Computed values

cubic Ni₃In [Pm3̄m, cubic], strained +5.4% in shear between [110] and [001] | r2SCAN | net magnetic moment μ 0.23 μB per atom
orthorhombic IrNi₅ [Cmmm, orthorhombic] | PET-OMat-S (machine-learned potential) | average volume per atom 11.5 Å3/atom
rhombohedral ZnHfO₃ [R3̄, rhombohedral] | r2SCAN | electron band mass 0.42 m_e
monoclinic MgMn₃SeSTe₂ [Cm, monoclinic] | MACE-MPA-0 (machine-learned potential) | softest optical mode frequency at q = 0 (negative if unstable) 46.48 1/cm